First-principles data

At the r²SCAN level, Cu at the Σ3 (112)[1-10] symmetric tilt grain boundary in fcc Ir (one solute atom per 0.72 nm²) (remark: not checked against measurements) shows a surface segregation energy from a substitutional site in bulk Ir, solute at its most stable site on either fracture surface (negative if bound) of -0.89 eV.

According to r²SCAN, O at the coincidence boundary between Ir (111) and TiN (001) (1 solute per 1.02 nm², 16:11 surface unit cell match, twist angle 4.3°, TiN strain 3.6% and 0.3%) (remark: not checked against measurements; an idealized interface, with no sites tried inside the TiN) has a free-surface segregation energy of a solute from a substitutional site in bulk Ir to the TiN fracture surface (negative if bound) of -5.00 eV.